Calculated properties

+1% strained Pd(111) with a surface layer of Au by VASP (RPBE) -> mean d-band energy -2.99 eV, lowest exchange energy Eex with the second layer 0.16 eV, ΔE(OH) − ΔE_scaling(OH) 0.18 eV, ORR overpotential 0.829 V
Pt3Ag on Ir(111) with an interlayer of Rh (T = 150 °C, strain = +2%) by RPBE -> mean d-band energy -2.22 eV, lowest exchange energy Eex with the second layer 0.57 eV
Ir3Zn/Ir(111) at +2% strain, 200 °C by VASP (RPBE) -> mean d-band energy -1.75 eV, lowest exchange energy Eex with the second layer -0.43 eV, adsorption energy (ΔE_ads) for CO -1.86 eV, M-CO stretch of top-site CO 507 cm-1, ν_C–O (on-top CO) 2037 cm-1
Pd(111) at −0.3% strain, 180 °C by RPBE -> mean d-band energy -1.74 eV, lowest exchange energy Eex with the second layer 0.00 eV
Pt/Re/Rh(111) surface strained by +1% and held at 150 °C by RPBE -> mean d-band energy -2.88 eV, lowest exchange energy Eex with the second layer 0.50 eV, adsorption energy (ΔE_ads) for CO -0.939 eV
Rh3Ag/Ir(111) surface by RPBE -> mean d-band energy -1.69 eV, lowest exchange energy Eex with the second layer 0.27 eV, U_diss 0.60 V
Pt/Re/Ir(111) surface strained by +1.2% and held at 150 °C by VASP (RPBE) -> mean d-band energy -2.80 eV, lowest exchange energy Eex with the second layer 0.58 eV, adsorption energy (ΔE_ads) for CO -1.13 eV, M-CO stretch of top-site CO 459 cm-1, ν_C–O (on-top CO) 2070 cm-1
stack of Ag3Pd on platinum on osmium (0001) at T = 0 °C by RPBE -> mean d-band energy -3.86 eV, lowest exchange energy Eex with the second layer 0.10 eV, adsorption energy (ΔE_ads) for CO -1.10 eV
Pt(111)-supported Pt3Rh overlayer (strain −2%) by RPBE -> mean d-band energy -2.18 eV, lowest exchange energy Eex with the second layer -0.43 eV, ΔE(OH) − ΔE_scaling(OH) 0.17 eV
+1% strained Ir(111) with a surface layer of Rh by RPBE -> mean d-band energy -1.75 eV, lowest exchange energy Eex with the second layer 0.11 eV, U_diss 0.82 V
+1.2%-strained Pt(111) with a subsurface Pd monolayer by VASP (RPBE) -> mean d-band energy -1.82 eV, lowest exchange energy Eex with the second layer -0.01 eV, ORR overpotential 0.649 V
Pt3Ga/Ir(111) at −2% strain, 285 °C by VASP (RPBE) -> mean d-band energy -2.43 eV, lowest exchange energy Eex with the second layer 0.53 eV, adsorption energy (ΔE_ads) for CO -1.09 eV, M-CO stretch of top-site CO 493 cm-1
Ir3Zn on Ir(111) with an interlayer of Os (T = 210 °C, strain = +2%) by VASP (RPBE) -> mean d-band energy -1.89 eV, lowest exchange energy Eex with the second layer 0.01 eV, adsorption energy (ΔE_ads) for CO -1.68 eV, M-CO stretch of top-site CO 479 cm-1, ν_C–O (on-top CO) 2027 cm-1
Pt/Ru(0001) with an interlayer of Rh and −1.2% strain on the slab by VASP (RPBE) -> mean d-band energy -2.32 eV, lowest exchange energy Eex with the second layer 0.40 eV, ΔE(OH) − ΔE_scaling(OH) 0.27 eV, ORR overpotential 0.452 V, η_HER 0.08 V
Ir/Rh/Pt(111) at +2% strain by RPBE -> mean d-band energy -1.89 eV, lowest exchange energy Eex with the second layer -0.10 eV, ΔE(OH) − ΔE_scaling(OH) 0.18 eV
(0001) surface of ruthenium strained by −2% and held at 200 °C by our DFT code (PBE) -> mean d-band energy -1.54 eV, lowest exchange energy Eex with the second layer 0.00 eV, ν_C–O (on-top CO) 1998 cm-1, desorption temperature 540 K, CO surface coverage 0.74 ML
platinum on rhenium on ruthenium (0001) at a temperature of 200 °C by VASP (RPBE) -> mean d-band energy -2.75 eV, lowest exchange energy Eex with the second layer 1.10 eV, ν_C–O (on-top CO) 2069 cm-1, desorption temperature 253 K
Pd(111)-supported Au3Pt overlayer (strain +1%) by VASP (RPBE) -> mean d-band energy -2.90 eV, lowest exchange energy Eex with the second layer -0.08 eV, ΔE(OH) − ΔE_scaling(OH) -0.15 eV, ORR overpotential 0.613 V
−1.7% strained Rh3Cu/Ru(0001) surface at 250 °C by RPBE -> mean d-band energy -1.79 eV, lowest exchange energy Eex with the second layer 0.60 eV, adsorption energy (ΔE_ads) for CO -1.56 eV
Pt–Rh–Pt(111) under −1.3% strain at 150 °C by RPBE -> mean d-band energy -2.41 eV, lowest exchange energy Eex with the second layer 0.35 eV
Ru(0001)-supported Rh3Ru overlayer (strain −1.2%) by RPBE -> mean d-band energy -1.94 eV, lowest exchange energy Eex with the second layer 0.43 eV
Rh/Ru(0001) under −0.5% strain at 180 °C by RPBE -> mean d-band energy -1.88 eV, lowest exchange energy Eex with the second layer 0.41 eV, adsorption energy (ΔE_ads) for CO -1.51 eV
−1% strained Ir(111) with a surface layer of Pd by VASP (RPBE) -> mean d-band energy -2.06 eV, lowest exchange energy Eex with the second layer 0.57 eV, ΔE(OH) − ΔE_scaling(OH) 0.07 eV, ORR overpotential 0.666 V, η_HER 0.01 V
Rh/Ru(0001) with an interlayer of Ir and +1.1% strain on the slab by our DFT code (PBE) -> mean d-band energy -1.91 eV, lowest exchange energy Eex with the second layer 0.11 eV, ORR overpotential 1.43 V, η_HER 0.42 V, U_diss 0.72 V